First-principles data

| Crystal | Symmetry | Case | Functional | Remark | Result |
|---|---|---|---|---|---|
| gas-phase reaction Al(N(CH3)2)2Br → Al(N(CH3)2)2 + Br | - | - | PBE0-D3(BJ) | not checked against measurements | heat of reaction, ΔH, at 298 K 429.4 kJ mol⁻¹; ΔS_reaction (T = 298 K, P = 1 bar) 137 J/(mol K) |
| In3AlAs4 | P-43m | Fe on In's site, an ordered alloy | DD-RSH-CAM | - | shortest Fe–As bond length, q = 0 2.49 Å; Fe dopant offset from the lattice site at q = 0 0.01 Å; shortest Fe–As bond length, q = -1 2.53 Å; Fe dopant offset from the lattice site at q = -1 0.00 Å |
| third transition state in the aqueous cleavage of the Ti-N bond of Ti(OOH)(OH)2-NHTi(OH)3 (a cluster model of titanium nitride in peroxide) by H3PO4 | - | 3 further explicit waters, etchant at 1 mol/L, a path on which the metal first binds the new group; at this point: Ti-N breaks | ωB97M-V/SMD//B3LYP-D4 | - | Wiberg bond index (WBI) for the Ti-N bond to the departing group 0.07; intrinsic atomic orbital (IAO) charge on the Ti center 1.49 e; leaving-nitrogen IAO charge -0.90 e |
| Rb2Au3 | Immm | r2SCAN structure, axes a < b < c | PBEsol + Boltzmann transport with a constant relaxation time | the same calculation in r2SCAN missed its lab check on Hall coefficients for a constant mean free path; so anisotropic that a polycrystal's value can lie far from the mean | ordinary low-field Hall coefficient R_H for B ∥ a at 295 K (negative for electrons) -4.43 ×10⁻¹⁰ m³/C; weak-field ordinary Hall coefficient at 295 K with the magnetic field along the b axis -5.50 ×10⁻¹⁰ m³/C; initial slope dρ_H/dB of the ordinary Hall resistivity at 295 K for B ∥ c (negative if electron-like) 0.830 ×10⁻¹⁰ m³/C; orientationally averaged weak-field ordinary Hall coefficient at 295 K -3.04 ×10⁻¹⁰ m³/C |
| cubic diamond (C) | - | Br_i center, in the lowest form on its migration path | GGA-PBEsol | depends on the cell's size; the same calculation in r2SCAN missed its lab check | P_min (q = -1, E_F at VBM), lowest principal value of the elastic dipole tensor P_ij (P > 0 for expansion) 55.9 eV; intermediate principal value of the elastic dipole tensor (positive = expansive) for charge state -1, Fermi level at the VBM 57.3 eV; maximum eigenvalue of the elastic dipole tensor P_ij for q = -1 and E_F = E_VBM (positive = expansive) 98.9 eV |
| unimolecular decomposition of TaCl(NH2)(g) to Ta(NH2)(g) and Cl(g) | - | - | r2SCAN-D4//ωB97X-D3(BJ) | not checked against measurements; a ground state's spin is unsure | bond dissociation energy D_0 5.11 eV |
| the gas-phase dissociative electron attachment e⁻ + AlCl2(NC4H8) → AlCl(NC4H8)⁻ + Cl | - | ligand: pyrrolidino | ωB97M-V//ωB97X-D3(BJ) | not checked against measurements | 0 K thermochemical threshold energy 3.33 eV |
| YAl3N4 | Cm, No. 8 | H_N center, an ordered alloy, on the 2a site with 2 Al + 2 Y neighbours at a mean 1.99 Å | r2SCAN with HSE06 band edges | the host's gap may be too narrow | (2+/+) double donor level above the valence band 2.00 eV; (2+/+) double donor level below the conduction band 1.71 eV; (+/0) donor level above the valence band 2.56 eV; (+/0) donor level below the conduction band 1.15 eV |